{"formula": "Cu2NiSn", "sg": "Cmcm", "case": "(001) surface, 6.5 Å film", "xc": "RPBE", "remark": "doubtful: it includes the strain energy of another functional's geometry", "specific surface energy [J m⁻²]": 0.8}
{"formula": "NaLi7O4", "sg": "P-43m", "xc": "LDA", "atomic volume [Å^3/atom]": 8}